AuRbS [#63]; r2SCAN+rVV10 shifted to the HSE06 gap; optical absorption edge at 1 μm⁻¹ (direct transitions only) 3.43 eV; theoretical excess of the optical onset over the energy gap 0.55 eV; optical absorption edge at 10 μm⁻¹ (direct transitions only) 3.79 eV; direct optical absorption coefficient α at λ = 589 nm 0.00 per μm; maximum theoretical PV efficiency for a 0.5-micrometer-thick absorber (direct absorption only) 1.9 %